Formula & Space group & Functional & Remark & Energy of mixing from RbScF2Cl2 and RbAlF2Cl2 in the P4/mmm structure [meV/atom] \\
\hline
Rb$_2$ScAlF$_4$Cl$_4$ & I4/mmm & HSE06 & doubtful: it includes the strain energy of another functional's geometry & -13.86 \\